Computed values

(2×1)-reconstructed silicon (100) surface with one hydrogen atom bonded to each dimer atom, recoil ejection of H from the surface, kick 25° from the outward normal at a random open azimuth to the H atom, which has 1 H-Si bond to the surface and is outermost, 1.18 nm² cell at 0 K, one trajectory after a recoil of 3.866 eV by r2SCAN molecular dynamics → upward displacement of the H atom at 2.46 fs 0.56 Å, upward displacement of the H atom at 5.25 fs 1.01 Å, upward displacement of the H atom at 10.78 fs 1.56 Å, upward displacement of the H atom at 18.32 fs 2.06 Å, upward displacement of the H atom at 27.14 fs 2.52 Å